Formula, Space group, System, Theory, Remark, Result
Co2PtAl4, R-3m, -, HSE06, -, lowest optical-branch frequency at the BZ center (negative for an imaginary mode) 158.1 cm⁻¹
Mn3Ni2IrSi6, C2/m, -, SevenNet-0 (machine-learned potential), -, formation energy per atom -0.4 eV per atom
Cs2Au2SeS5, C2, -, PBEsol, -, cell volume per atom 28 Å3/atom
Cd3SnMgSe5, R3m, -, PET-OMat-S (machine-learned potential), -, elastic stiffness coefficient c44 27.02 GPa; Poisson's ratio (Voigt–Reuss–Hill average) 0.294; vL (polycrystal) 3.902 km s⁻¹; aggregate shear-wave velocity VS 2.107 km s⁻¹; elastic-constant Debye temperature TD 242.6 K
MgInGaSiO6, R3, -, r²SCAN, -, cell volume per atom 10 Å3/atom
Zr5Sb4, P6_3/mcm, "biaxial ε∥ = -3%, (11-20) plane", r²SCAN, -, N(E) within ~0.4 eV of EF 0.544 states/eV per atom; average in-plane stress (tensile positive) -6.336 GPa
Cu2InGa4, C2/m, "biaxial ε∥ = -1.5%, (100) plane", vdW-DF-cx, -, computed energy gap 0.0 eV
AgFe2SbTe4, Aem2, "biaxial ε∥ = +2.4%, (001) plane", LDA, -, N(E) within ~0.4 eV of EF 0.870 states/eV per atom; degree of spin polarisation around EF 6.84 %; highest spin moment of any atom 2.476 μB
C20H16Br2, P-1, at 1.5 GPa, r2SCAN+D4, -, conduction-band effective mass 1.35 m0
InAg2Sb, P4/mmm, -, PBEsol, -, computed energy gap 0.0 eV
CaOsN3, Cmcm, -, PBEsol, -, computed energy gap 0.0 eV
Ni3Au2Ga2, R-3m, -, PBEsol, -, formation energy per atom -0.2 eV per atom
SnGeSi4C4, Cm, at 3 GPa, r²SCAN, -, maximum first-shell Si–neighbour separation r_max 1.940 angstrom; relative volume variation -1.746 %
ZrNi8, I4/mmm, -, PBEsol, -, magnetic moment per atom 0.2 μ_B/atom
SrSnO3, Imma, uniaxially strained by +2.4% along [010], PBEsol+D3(BJ), -, conduction-band effective mass 0.35 m0
Ni2Fe2Co2Pd, Pm, Pm order with 46% unlike pairs, MACE-MPA-0 (machine-learned potential), -, cell volume per atom 12 Å3/atom
Fe6PtPdMn2, P4mm, -, MACE-MPA-0 (machine-learned potential), -, cell volume per atom 12 Å3/atom
Mg3PtGa3Ge2, P-62m, -, SCAN+rVV10, -, cell volume per atom 17 Å3/atom
V2MoS4Se2, P-6m2, -, HSE06, -, magnetic moment per atom 0.2 μ_B/atom
Ga3AlNSb3, R3m, -, r²SCAN, -, density 5.217 g cm⁻³; avg. NN distance rNN 2.381 angstrom; cell length a 4.116 angstrom; lattice constant c 40.06 angstrom; N-site bond length averaged over the 4 nearest neighbours 2.275 angstrom
Sn8GePb7, P-4, -, PBEsol, -, N(E) within ~0.4 eV of EF 0.207 states/eV per atom
Cu4CdSnS6, P2/m, -, PBEsol, -, formation energy per atom -0.2 eV per atom
CeMnCuGe2, I-4m2, -, PBEsol, doubtful, lattice constant c 10.39 angstrom
Cs2Sc2Bi2S, I4/mmm, -, rVV10, -, N(E) within ~0.2 eV of EF 0.297 states/eV per atom